{"compound": "YHf₃O", "space_group": "No. 221", "method": "r2SCAN", "incompressibility [GPa]": 113}
{"compound": "BaPd₃Cu₂", "space_group": "No. 191", "method": "r²SCAN+rVV10", "incompressibility [GPa]": 112}